## orthorhombic MgGaAlON2 (space group Cmc21, orthorhombic)
HSE06 with spin-orbit coupling where it matters, over all directions results
me*: 0.28 mₑ

## rhombohedral Be6HgH12 (space group R-3, rhombohedral)
r2SCAN+rVV10 results
me*: 0.61 mₑ

## Zn2SiO4 phase II
r2SCAN, without spin-orbit coupling, over all directions results
me*: 0.36 mₑ

## orthorhombic Al2TaSbO8 (space group Imm2, orthorhombic)
r2SCAN+rVV10 results
me*: 0.81 mₑ